[HSE06 hybrid DFT] cubic Y2O3, pair made of a Ge substitutional on Y and an Y vacancy (GeY–VY), charge -1, spin 1/2, on the Y site with 6 O at a mean 2.28 Å and the Y site with 6 O at a mean 2.28 Å, about C1 symmetry, nucleus: Y with 6 O at 2.24 to 2.33 Å, 5.05 Å from the atom with the most spin (remark: this charge is never the stable one; the isotropic part lacks core polarization): ⁸⁹Y isotropic hyperfine coupling constant = -0.59 MHz, anisotropic ⁸⁹Y hyperfine parameter b (A∥ = a + 2b) = -0.28 MHz